Calculated properties

[HSE06-D3(BJ)//r2SCAN+rVV10] H-terminated Si(110) (one H per surface Si atom), etch step (*Si)(*SiH)2SiH + HBr(g) → (*Si)(*SiH)2SiBr + H2(g) (HBr replacing H), computational cell spanning 1.25 nm² in the surface plane (remark: its k-points omit Γ, so the gap may be too wide): calculated band gap of the thin slab before the reaction step, including surface states = 2.51 eV, highest occupied orbital energy of the initial slab on the absolute vacuum scale = -5.54 eV, slab conduction band minimum (CBM) including surface states, relative to vacuum, before reaction = -3.03 eV, calculated thin-slab energy gap at the reaction saddle point, taking surface states into account = 2.39 eV, calculated thin-slab band gap including surface states after the reaction step and removal of any gaseous product = 2.51 eV, slab HOMO energy vs. vacuum after reaction, with any gas-phase product removed = -5.71 eV
[HSE06-D3(BJ)//r2SCAN+rVV10] Si3N4 (amorphous, surface NH2: 4.3 nm⁻², surface NH: 4.3 nm⁻²), etch step (*N)3Si(NH2) + H2O(g) → (*N)3Si(OH) + NH3(g) (H2O replacing NH2), Si site with initial Si-N bond lengths of 1.73, 1.73, 1.79 and 1.79 Å, cleavage of the 1.73 Å bond, 1.16 nm² surface cell (remark: one patch of a glass that a learned potential made; one site of one small amorphous model; the surface is metastable, as it has a lower form): calculated band gap of the thin slab before the reaction step, including surface states = 4.34 eV, highest occupied orbital energy of the initial slab on the absolute vacuum scale = -5.17 eV, slab conduction band minimum (CBM) including surface states, relative to vacuum, before reaction = -0.83 eV
[HSE06-D3(BJ)//r2SCAN+rVV10] amorphous SiO2 with 2.1 OSiMe3 and 2.1 OH per nm², etch step (*O)3Si(OH) + HF(g) → (*O)3SiF + H2O(g) (HF replacing OH), at the Si that starts bonded to O at 1.60, O at 1.61, O at 1.62 and O at 1.65 Å, whose 1.62 Å bond breaks, 1.45 nm² cell (remark: one patch of a glass that a learned potential made; one site of one small amorphous model): calculated band gap of the thin slab before the reaction step, including surface states = 6.50 eV, highest occupied orbital energy of the initial slab on the absolute vacuum scale = -7.68 eV, slab conduction band minimum (CBM) including surface states, relative to vacuum, before reaction = -1.18 eV, calculated thin-slab band gap including surface states after the reaction step and removal of any gaseous product = 6.45 eV, slab HOMO energy vs. vacuum after reaction, with any gas-phase product removed = -7.50 eV, lowest unoccupied orbital energy ε_LUMO of the slab relative to E_vac (post-step, any volatile product removed) = -1.05 eV
[HSE06-D3(BJ)//r2SCAN+rVV10] bare MgO(100), etch step CH3Cl(g) → CH3 (on 1 O) + Cl (on 1 Mg) (CH3Cl breaking its C-Cl bond), 1.41 nm² cell: calculated band gap of the thin slab before the reaction step, including surface states = 4.87 eV, highest occupied orbital energy of the initial slab on the absolute vacuum scale = -6.11 eV, slab conduction band minimum (CBM) including surface states, relative to vacuum, before reaction = -1.24 eV, calculated thin-slab energy gap at the reaction saddle point, taking surface states into account = 3.13 eV, calculated bandgap of the thin slab with surface states in the adsorbed-product configuration = 4.24 eV